formula	space group	case	theory	result
magnesium iodide (MgI2)	-	Cl_I in a sheet, 1 of 24 replaced	DFT (PBEsol)	calculated largest energy gap near the Fermi level 3.886 eV; calculated electronic gap between occupied and empty levels 3.886 eV
SrPb	Cmcm	(010) facet, 18.3 Å thick film	DFT (PBEsol)	mean NN distance 3.274 angstrom; vertical distance between the film's topmost and bottommost nuclei 15.26 angstrom; smallest interatomic separation 3.094 angstrom